EuMg2As2 (space group P-3m1) | DFT-r2SCAN | magnetisation: 0.67 T | spin polarisation at Fermi level: 100 %
Ba2CaF8 (space group C2/m) | DFT-r2SCAN | magnetisation: 0.13 T | spin polarisation at Fermi level: -100 %